At the rev-vdW-DF2 level, the band of the symmetric Si-C stretch of CH3 bonded to Si (mixed with the Si-C stretch of CH3 bonded to Mg and Si; one mode per cell) at the reacting site after the step SiMe3(NMe2) → SiMe3* + NMe2* on adsorbate-free MgO(100) (cell area 1.4 nm²) (remark: the product may have lower forms) shows a mean bond length ⟨r⟩ of the stretching bonds of 1.881 Å.

According to r2SCAN with semicore states, an O atom (bonded to 3 Ga at 1.88 to 1.95 Å) in In-Ga-O in the amorphous phase (In:Ga at. ratio 1:2) (non-defective cell, melt-quench realization 3) (remark: such values missed their lab check; a learned potential made the glass) has a ¹⁷O NMR quadrupolar coupling parameter C_Q of 6.26 MHz.

At the harmonic transition-state theory on RPBE//rev-vdW-DF2 level, CHC(ads) → CH(ads) + C(ads) on the mixed Al/Cu-terminated θ-CuAl2(101) surface (remark: the surface itself rearranges; the saddle has no imaginary mode on a rigid slab) shows a log10 of the reverse rate coefficient in s⁻¹ per surface site at 300 °C, for unit coverages of the reacting species of 6.8.

At the r2SCAN+rVV10 level, an unsupported (0001) film of hexagonal (P-3m1) La2O3, 6 cation layers thick (orientation given for a 3.9 × 3.9 × 6.1 Å bulk cell, 2×2 slab cell, adsorbate-free) (remark: not checked against measurements) shows a layer-averaged cation Bader charge (cation layer 1 from the surface, mean of top and bottom) of 2.08 e, a layer-averaged cation Bader charge (cation layer 2 from the surface, mean of top and bottom) of 2.08 e and a layer-averaged cation Bader charge (cation layer 3 from the surface, mean of top and bottom) of 2.08 e.

At the PBEsol on r2SCAN+rVV10 geometries level, zinc- and antimony-doped TiO2 anatase (1 Zn and 2 Sb in place of titanium in 16 formula units) (lowest in energy of the arrangements tried, cell shape and volume relaxed, space group C2, parent anatase cell axes with a ≤ b) (remark: not checked against measurements) shows an a-axis Born effective charge averaged over the Zn atoms of 2.74 e, a mean Born effective charge Z*bb of Zn of 2.74 e, an average dynamical effective charge of zinc in the c direction of 2.62 e, an a-axis Born effective charge averaged over the O atoms of -2.94 e, a mean Born effective charge Z*bb of O of -2.94 e and an average dynamical effective charge of oxygen in the c direction of -2.63 e.

At the rev-vdW-DF2 level, (CH3)2NNH2* → CH3N(CH2)NH2* + H* on Rh(111) with 2.5 Me-amd per nm² (1.57 nm² cell, Me-amd: N,N'-dimethylacetamidinate) shows a transition-state C–H bond length for the bond being broken of 1.57 Å, an abs(ν_imag) at the TS, rigid slab of 831 1/cm, a Bader charge on the adsorbate in the transition state (net) of 0.15 e and a ΔZPE‡ (forward) of -0.17 eV.

At the r2SCAN+rVV10 level, Hf0.5Zr0.5O2 (polar orthorhombic, Pca2_1) with Sr on 3.12% of cation sites and O-site vacancies of which 1.56% of O sites are compensating and 1.56% uncompensated (stress-free cell, one SQS of composition Zr16Hf15SrO62, uniform +P to -P reversal, polar ↔ spacer layers) shows a transition-state volume per cation of 33.79 Å³ and a theoretical energy band gap (at the transition state) of 1.4 eV.

At the r2SCAN on r2SCAN+rVV10 geometries level, a C atom (bonded to 3 H and C; one of 2 alike) of intact adsorbed acetone on pristine anatase TiO2(101) (adsorbate coverage of 0.86 per nm²) shows a ground-state Bader charge of C of -0.07 e, a Bader charge on C in the core-hole state, including the charge of the hole of -1.16 e, an increase in the adsorbate's Bader electron population with the core hole (an overestimate of the charge transfer) of 0.10 and a range of initial-state C 1s core-level shifts among like atoms (max − min) of 0.13 eV.

At the HISS level, a Si dangling bond (backed by three C) with As in place of the Si near the interface of nitrided SiO2 on the polar faces of 4H-SiC (depth 0.7 Å into 4H-SiC measured from interface 1, the (0001) Si face of 4H-SiC facing nitrided SiO2) (remark: one site in one model; not checked against measurements) shows a passivation reaction energy (negative if exothermic) exchanging atoms with grey As and Si (Fermi level at mid-gap of 4H-SiC) of 0.05 eV.

At the DFT (r2SCAN) level, In(Zn)–V(Se) in zinc-blende ZnSe (most favourable atomic arrangement for each defect charge) (remark: the pair may not be bound; not checked against measurements) shows a relaxation volume for q = +3, EF at the VBM of 40.9 Å³, a relaxation volume of the defect with charge +3, electron chemical potential at the CBM of 72.5 Å³, a dΔE_f/dε for (001) in-plane biaxial strain (positive in tension), q = +3, εF = 0 at the VBM of -138 meV/%, a lowest slope of formation energy vs. tensile strain among defect orientations, uniaxial stress along [110], charge +3, Fermi level at the valence band maximum of -71 meV/% and a strain coefficient of the formation energy (tension positive) for uniaxial loading along [110] with free lateral relaxation, most positive over orientations, charge +3, Fermi level at EV of -68 meV/%.

According to PW6B95-D3(BJ)//ωB97X-D3(BJ), the gas-phase oxidative addition Rh(MeCp) + CH4 → RhH(MeCp)(CH3) (remark: the same calculation in ωB97M-V missed its lab check on transition metals' reaction enthalpies) has a heat of reaction ΔH at 298 K of -50.1 kJ/mol.

At the rev-vdW-DF2 level, Co(EtCp)2 adsorbed on Si-terminated CoSi2(111) precovered with 2.0 (EtCp) per nm² (surface cell area 1.49 nm²) (remark: the search may have missed a lower arrangement of the layer) shows a longest intra-adsorbate C-C bond length of 1.53 Å and a maximum Co-C bond length within the adsorbate of 2.11 Å.

At the HSE06-D3(BJ) level, the band of the symmetric N-H stretch of NH2 bonded to Si (2 modes per cell) at the reacting site after the step N-H* + HfCl4 → N-HfCl3* + HCl on α-cristobalite SiO2(101) slab bearing 4.9 NH2 per square nanometer of surface (cell area 1.6 nm²) (remark: one of several forms of this termination; the product may have lower forms) shows a mean bond length ⟨r⟩ of the stretching bonds of 1.012 Å.

At the LAK with a full core hole on r2SCAN geometries level, an O atom (neighbours Ga at 1.88 Å (which has 4 O), Ga at 1.89 Å (4 O), In at 2.23 Å (6 O)) in In-Ga-O in the amorphous phase (In:Ga at. ratio 3:1) (melt-quench model no. 5, without defects, 1 eV smearing, energy calibration from the experimental ZnO peak position) (remark: not checked against measurements; a learned potential made the glass) shows an O K-edge absorption cross section at the 1st of 2 peaks of 1.29 Mb and an O K-edge XAS peak cross-section (peak 2 of 2) of 0.39 Mb.

According to DFT (r2SCAN), ZrO2:(Zn,W) in the polar Pca2₁ phase, on 6.25% and 6.25% of cation sites respectively (unstressed, one Zr28Zn2W2O64 special quasi-random structure, single-domain, long axis labelled 1, positive 3 along the polarization relative to the fluorite parent phase) (remark: not checked against measurements) has a piezoelectric strain coefficient d33 of -2.4 pm/V, a piezoelectric strain coefficient d31 of -11.1 pm/V, a piezoelectric strain coefficient d32 of -3.3 pm/V, a piezoelectric strain coefficient d15 of -6.9 pm/V, a piezoelectric strain coefficient d24 of 9.3 pm/V and a d33,f with in-plane substrate clamping, along c of -5.58 pm/V.

At the r2SCAN with semicore states level, a Ga atom (bonded to 5 O at 1.88 to 2.05 Å) in In-Ga-O in the amorphous phase (In:Ga at. ratio 1:5) (non-defective cell, melt-quench realization 3) (remark: such values missed their lab check; a learned potential made the glass; the sign means little, as η is near 1) shows a ⁷¹Ga QCC (C_Q) of 23.9 MHz.